DFT results

According to DD-r2SCAN, a nearest-neighbor V(Hf)–V(O) pair in baddeleyite-type HfO2 (3-coordinate O site, mean O–Hf bond length 2.08 Å, spin-only moments 1 μB (charge +1) and 0 μB (charge 0)) (remark: such values missed their lab check) has a PL FWHM (0 K, electron capture, initial charge +1) of 0.51 eV.